## gaseous SbH2(iPr), name: dihydrido(isopropyl)antimony
ωB97M-V//ωB97X-D3(BJ) results
remark: the ion is at best metastable
Sb(5p) character of the attached electron's orbital at the anion's equilibrium geometry: 48 %
H(1s) character of the attached electron's orbital at the anion's equilibrium geometry: 20 %
C(2p) character of the attached electron's orbital at the anion's equilibrium geometry: 16 %
C(2s) character of the attached electron's orbital at the anion's equilibrium geometry: 5 %
added-electron orbital character not attributable to occupied free-atom shells (geometry-optimized anion): 8 %
root-mean-square radius of the excess electron's orbital at the optimized anion geometry: 2.4 angstrom

## gaseous SbH2(vinyl), name: dihydrido(vinyl)antimony
ωB97M-V//ωB97X-D3(BJ) results
remark: the ion is at best metastable
Sb(5p) character of the attached electron's orbital at the anion's equilibrium geometry: 49 %
H(1s) character of the attached electron's orbital at the anion's equilibrium geometry: 30 %
C(2p) character of the attached electron's orbital at the anion's equilibrium geometry: 5 %
added-electron orbital character not attributable to occupied free-atom shells (geometry-optimized anion): 10 %
root-mean-square radius of the excess electron's orbital at the optimized anion geometry: 2.3 angstrom

## gaseous SbH2, name: antimony dihydride
ωB97M-V//ωB97X-D3(BJ) results
Sb(5p) character of the attached electron's orbital at the anion's equilibrium geometry: 99 %
root-mean-square radius of the excess electron's orbital at the optimized anion geometry: 2.0 angstrom

## gaseous SbH2(NEtMe), name: (ethylmethylamido)dihydridoantimony
ωB97M-V//ωB97X-D3(BJ) results
remark: the ion is at best metastable
Sb(5p) character of the attached electron's orbital at the anion's equilibrium geometry: 59 %
N(2p) character of the attached electron's orbital at the anion's equilibrium geometry: 19 %
H(1s) character of the attached electron's orbital at the anion's equilibrium geometry: 12 %
added-electron orbital character not attributable to occupied free-atom shells (geometry-optimized anion): 5 %
root-mean-square radius of the excess electron's orbital at the optimized anion geometry: 2.2 angstrom